* AgCuSn2 (space group P4/mmm): GGA-PBEsol formation energy 0.1 eV atom⁻¹
* CdZr (space group P4/nmm): LAK formation energy -0.1 eV atom⁻¹
* SrAuP (space group P-6m2): GGA-PBEsol formation energy -0.9 eV atom⁻¹
* Tl3TaS4 (space group I-43m): GGA-PBEsol formation energy -0.6 eV atom⁻¹
* Sn2Pt2S6TeSe (space group Cm): r2SCAN+D3(BJ) formation energy -0.5 eV atom⁻¹
* Rb2AgNbO4 (space group I-42m): TM formation energy -1.8 eV atom⁻¹
* Rb2NbSeI2Br3 (space group Fmm2): r²SCAN formation energy -1.4 eV atom⁻¹
* Na2Li2HfO4 (space group C2/m): r²SCAN formation energy -2.5 eV atom⁻¹
* VSCl (space group C2/m): HSE06+D3(BJ) formation energy -1.3 eV atom⁻¹
* Ca2ZnO3 (space group Cc): r²SCAN formation energy -2.5 eV atom⁻¹
* ZrTi2Ni3Si3 (space group P3m1): r²SCAN formation energy -0.8 eV atom⁻¹
* ordered Al0.25In0.75 (space group P6_3/mmc): HSE formation energy 0.1 eV atom⁻¹